DFT results

When Cd2SnSiP4 [I-4] is calculated with r²SCAN + spin-orbit coupling, the intrinsic Saa(900 K) is -446 uV/K and the intrinsic c-axis thermopower at 900 K is -262 uV/K.

When layered antiperovskite Na₄OI₂ (evaluated at temperature T = 300 K) is calculated with r2SCAN meta-GGA, the cubic anharmonicity of the forces at classical thermal amplitudes as a percentage of the harmonic term is 25, the percentage of the inverse lifetime of heat-carrying phonons due to four-phonon collisions is 15 and the coherence contribution to lattice thermal conductivity in percent is 11.

When YRhAl [Pnma] is calculated with r2SCAN meta-GGA, the energy below which phonons contribute half of the electrical resistivity at 77 K is 12 meV.

We ran r²SCAN+U+rVV10 on Co(NH3)2Cl2 [C2/m] (remark: without LO-TO splitting) and found that its ω_max(Γ) is 3513 cm-1.